transition-state theory on r²SCAN+rVV10 predicts that a single Cu adatom on monolayer h-BN (remark: this method missed its lab check on barriers) has a single-path hopping rate in the most favorable direction at 25 °C of 6.5e+09 s⁻¹, a single-path hopping rate in the most favorable direction at 100 °C of 2.1e+10 s⁻¹ and a single-path hopping rate in the most favorable direction at 250 °C of 7.6e+10 s⁻¹. transition-state theory on r²SCAN+rVV10 predicts that an isolated Ru atom on pristine Pnma-NiSi(010) (b < a, c) (remark: this method missed its lab check on barriers; probably depends on the cell's size; the thin slab distorts; the surface is metastable, as it has a lower form) has a single-path hopping rate in the most favorable direction at 25 °C of 7.4e-20 s⁻¹, a single-path hopping rate in the most favorable direction at 100 °C of 1.9e-13 s⁻¹, a single-path hopping rate in the most favorable direction at 250 °C of 3.9e-06 s⁻¹ and a single-path hopping rate in the most favorable direction at 400 °C of 0.044 s⁻¹. transition-state theory on r²SCAN+rVV10 gives a single Cu adatom on Cu(111) with a quarter monolayer of O (remark: not checked against measurements; the added element's arrangement is assumed) a single-path hopping rate in the most favorable direction at 25 °C of 0.00014 s⁻¹, a single-path hopping rate in the most favorable direction at 100 °C of 0.33 s⁻¹, a single-path hopping rate in the most favorable direction at 250 °C of 2300 s⁻¹ and a single-path hopping rate in the most favorable direction at 400 °C of 310000 s⁻¹. transition-state theory on PBEsol with r²SCAN+rVV10's prefactor predicts that a single Cu adatom on the Mo_0.75Si_0.25 top layer of Mo(110) (remark: not checked against measurements; the added element's arrangement is assumed) has a single-path hopping rate in the most favorable direction at 25 °C of 580000 s⁻¹, a single-path hopping rate in the most favorable direction at 100 °C of 1.3e+07 s⁻¹, a single-path hopping rate in the most favorable direction at 250 °C of 4.3e+08 s⁻¹ and a single-path hopping rate in the most favorable direction at 400 °C of 3.1e+09 s⁻¹. transition-state theory on RPBE with PBEsol's prefactor gives a ruthenium adatom on palladium (111) (remark: the same calculation in r2SCAN+rVV10 missed its lab check on barriers; the slab's magnetism may be an artefact; only a scale, as the barrier is under 3 kT) a single-path hopping rate in the most favorable direction at 250 °C of 2.1e+11 s⁻¹ and a single-path hopping rate in the most favorable direction at 400 °C of 3.7e+11 s⁻¹. transition-state theory on PBEsol with r²SCAN+rVV10's prefactor gives a single Rh adatom on a (1×1) Rh monolayer on Ir(111) (remark: not checked against measurements; functionals disagree on its spin; the added element's arrangement is assumed; only a scale, as the barrier is under 3 kT) a single-path hopping rate in the most favorable direction at 400 °C of 1.3e+11 s⁻¹. transition-state theory on RPBE with rev-vdW-DF2's prefactor gives a single Mo adatom on bare Ti-terminated TiN(111) (remark: the same calculation in r2SCAN+rVV10 missed its lab check on barriers; the search for paths was incomplete; a saddle lies slightly off the traced path; the program warned about an electronic state; the slab's magnetism may be an artefact) a single-path hopping rate in the most favorable direction at 25 °C of 1e+09 s⁻¹, a single-path hopping rate in the most favorable direction at 100 °C of 4.8e+09 s⁻¹, a single-path hopping rate in the most favorable direction at 250 °C of 2.9e+10 s⁻¹ and a single-path hopping rate in the most favorable direction at 400 °C of 7.9e+10 s⁻¹. transition-state theory on PBEsol gives a single Cu adatom on the Ru_0.75Sb_0.25 top layer of Ru(0001) (remark: not checked against measurements; the added element's arrangement is assumed) a single-path hopping rate in the most favorable direction at 25 °C of 400 s⁻¹, a single-path hopping rate in the most favorable direction at 100 °C of 37000 s⁻¹, a single-path hopping rate in the most favorable direction at 250 °C of 6.5e+06 s⁻¹ and a single-path hopping rate in the most favorable direction at 400 °C of 1.1e+08 s⁻¹. transition-state theory on HSE06//r²SCAN+rVV10 with r²SCAN+rVV10's prefactor predicts that a single Cu adatom on monolayer MoS2 (remark: the same calculation in r2SCAN+rVV10 missed its lab check on barriers) has a single-path hopping rate in the most favorable direction at 25 °C of 4.6e+08 s⁻¹, a single-path hopping rate in the most favorable direction at 100 °C of 2.9e+09 s⁻¹, a single-path hopping rate in the most favorable direction at 250 °C of 2.4e+10 s⁻¹ and a single-path hopping rate in the most favorable direction at 400 °C of 7.6e+10 s⁻¹. transition-state theory on r²SCAN+rVV10 with rev-vdW-DF2's prefactor predicts that a single Pt adatom on bare θ-TaN(0001), ending in Ta (remark: this method missed its lab check on barriers; the program warned about an electronic state; the slab's magnetism may be an artefact) has a single-path hopping rate in the most favorable direction at 25 °C of 1300 s⁻¹, a single-path hopping rate in the most favorable direction at 100 °C of 90000 s⁻¹, a single-path hopping rate in the most favorable direction at 250 °C of 1.2e+07 s⁻¹ and a single-path hopping rate in the most favorable direction at 400 °C of 1.7e+08 s⁻¹. transition-state theory on RPBE with r²SCAN+rVV10's prefactor predicts that a single Co adatom on Os(0001) (remark: the same calculation in r2SCAN+rVV10 missed its lab check on barriers) has a single-path hopping rate in the most favorable direction at 25 °C of 2.5e+07 s⁻¹, a single-path hopping rate in the most favorable direction at 100 °C of 2.7e+08 s⁻¹, a single-path hopping rate in the most favorable direction at 250 °C of 3.9e+09 s⁻¹ and a single-path hopping rate in the most favorable direction at 400 °C of 1.7e+10 s⁻¹. transition-state theory on r²SCAN+rVV10 with PBEsol's prefactor gives a lone Rh adatom on Rh(111) capped with one pseudomorphic Ru monolayer (remark: not checked against measurements; the program warned about an electronic state; the slab's magnetism may be an artefact; the added element's arrangement is assumed) a single-path hopping rate in the most favorable direction at 25 °C of 1.3e+06 s⁻¹, a single-path hopping rate in the most favorable direction at 100 °C of 2.4e+07 s⁻¹, a single-path hopping rate in the most favorable direction at 250 °C of 6.9e+08 s⁻¹ and a single-path hopping rate in the most favorable direction at 400 °C of 4.5e+09 s⁻¹.